Calculated properties

CaMnO2 (P4/mmm) | DFT-r2SCAN | magnon bandwidth: 20 meV | fastest magnon speed: 8.1 km/s | slowest magnon speed: 6.2 km/s
CuMnPt3 (Cmcm) | r2SCAN + spin-orbit coupling | magnetic anisotropy constant: 2.19 MJ/m³ | magnetic anisotropy energy: 0.97 meV per magnetic atom